At the HSE06 level, the (100) surface of In3Ga2As2Sb3 [I-4m2] (8.7 Å film) shows a computed smallest direct gap of 0.920 eV.

At the r2SCAN level, a (100)-oriented surface of tetragonal CoPt4Ni4 [I4/mmm] (11.9 Å thick film) shows a net moment of 0.8 μB/atom.